First-principles data

pristine Rh(111), surface Rh atom (bonded to 9 Rh, and to Ti of the adsorbate; level with the adsorbate-free surface's top heavy atom) beside intact adsorbed TiCl4, at a coverage of 1.01/nm² / r²SCAN+rVV10 / Rh-Rh bond length (min): 2.65 Å / d_max(Rh–Rh): 2.73 Å / Rh(surface)-Ti(adsorbate) bond distance: 2.12 Å